HoMoO4F (space group P21/c) / r2SCAN shifted to the HSE06 gap (remark: 4f levels left out) / energy at which direct absorption first reaches 1 per micrometre: 5.38 eV / theoretical absorption onset energy minus bandgap: 0.13 eV / energy at which direct absorption first reaches 10 per micrometre: 5.44 eV / absorption coefficient at 589 nm from direct transitions: 0.00 per μm / ideal PCE at 0.5 μm absorber thickness (direct transitions only): 0.0 %
KNaPaBr6 (space group P-31c) / r2SCAN+rVV10 shifted to the HSE06 gap / energy at which direct absorption first reaches 1 per micrometre: 4.75 eV / theoretical absorption onset energy minus bandgap: 1.34 eV / energy at which direct absorption first reaches 10 per micrometre: 5.86 eV / absorption coefficient at 589 nm from direct transitions: 0.00 per μm / ideal PCE at 0.5 μm absorber thickness (direct transitions only): 0.1 %
Cs2PbV2O7 (space group R-3m) / r2SCAN shifted to the HSE06 gap / energy at which direct absorption first reaches 1 per micrometre: 4.50 eV / theoretical absorption onset energy minus bandgap: 0.05 eV / energy at which direct absorption first reaches 10 per micrometre: 4.97 eV / absorption coefficient at 589 nm from direct transitions: 0.00 per μm / ideal PCE at 0.5 μm absorber thickness (direct transitions only): 0.0 %
AuIn3O6 (space group P-1) / r2SCAN shifted to the HSE06 gap / energy at which direct absorption first reaches 1 per micrometre: 3.24 eV / theoretical absorption onset energy minus bandgap: 0.66 eV / energy at which direct absorption first reaches 10 per micrometre: 3.67 eV / absorption coefficient at 589 nm from direct transitions: 0.00 per μm / ideal PCE at 0.5 μm absorber thickness (direct transitions only): 2.1 %
TlTaO4 (space group P2/c) / r2SCAN shifted to the HSE06 gap / energy at which direct absorption first reaches 1 per micrometre: 3.90 eV / theoretical absorption onset energy minus bandgap: 0.23 eV / energy at which direct absorption first reaches 10 per micrometre: 4.29 eV / absorption coefficient at 589 nm from direct transitions: 0.00 per μm / ideal PCE at 0.5 μm absorber thickness (direct transitions only): 0.1 %
maricite-type AgMnVO4 / r2SCAN+U shifted to the HSE06 gap / energy at which direct absorption first reaches 1 per micrometre: 3.34 eV / theoretical absorption onset energy minus bandgap: 0.18 eV / energy at which direct absorption first reaches 10 per micrometre: 3.41 eV / absorption coefficient at 589 nm from direct transitions: 0.00 per μm / ideal PCE at 0.5 μm absorber thickness (direct transitions only): 2.0 %
Rb2TlMg2Br7 (space group I4/mmm) / r2SCAN+rVV10 shifted to the HSE06 gap / energy at which direct absorption first reaches 1 per micrometre: 5.04 eV / theoretical absorption onset energy minus bandgap: 0.48 eV / energy at which direct absorption first reaches 10 per micrometre: 5.41 eV / absorption coefficient at 589 nm from direct transitions: 0.00 per μm / ideal PCE at 0.5 μm absorber thickness (direct transitions only): 0.0 %
C16H10N4O4 (space group P-1) / r2SCAN+rVV10 shifted to the HSE06 gap / energy at which direct absorption first reaches 1 per micrometre: 4.15 eV / theoretical absorption onset energy minus bandgap: 0.06 eV / energy at which direct absorption first reaches 10 per micrometre: 4.31 eV / absorption coefficient at 589 nm from direct transitions: 0.00 per μm / ideal PCE at 0.5 μm absorber thickness (direct transitions only): 0.0 %